Calculated properties

Task: estimate the ωB97X-D3(BJ) result for the product complex of the gas-phase protolysis Ni(CH2CHCH2)Cp + HBr → Ni(CH2CHCH2)Br + CpH (calculated as a singlet).
Answer: Ni–C distance (bond broken in the reaction) 2.16 Å, MBO(Ni–C) for the bond broken during the reaction 0.80, H–Br distance (bond broken in the reaction) 5.08 Å, MBO(H–Br) for the bond broken during the reaction 0.00, d(Ni–Br) for the bond formed by the reaction 2.31 Å and nickel-bromine bond order from Mayer analysis for the bond that the reaction forms 0.78